Calculated properties

HSE06+D3(BJ) run on Hf3S5Te (P3m1), arsenic incorporated on the sulfur sublattice (As_S) (site 3 of 5), 1/20 substitution finished: DOS within ~0.4 eV of E_F = 0.130 states/eV per atom